We ran r2SCAN on Ru2O5 (C2/m) and found that its E_f is -0.91 eV/atom.
When Zn₂Hg₂STe₃ (010) (No. 8) (10.8 Å film) is calculated with r2SCAN+D4, the ionization energy is 5.42 eV.
When a two-dimensional structure of PbAt₂ (No. 166) (2 layers) is calculated with rev-vdW-DF2, the ionization energy is 5.93 eV.
We ran SG4 on a substitutional germanium impurity at the titanium site (GeTi) in L21 AlCu₂Ti (1 in 8) and found that its substitution energy is 1.28 eV.